[DFT (r2SCAN)] Si dangling bond with one back bond each to Ge, O and Si near the SiO2/Si0.5Ge0.5(001) interface (Si0.5Ge0.5 strained to Si), 0.7 Å into the Si0.5Ge0.5 from interface 2, total charge -1, reaction: Si-H + H in a bond of the channel → bare Si + H2 (remark: one path at one site in one model; the bonds that change differ from those named; the products have a lower arrangement; the same calculation in HSE06 missed its lab check): energy of the final state relative to the neutral dangling bond alone, H2 in the gas and an electron at the conduction edge of Si0.5Ge0.5 = 0.70 eV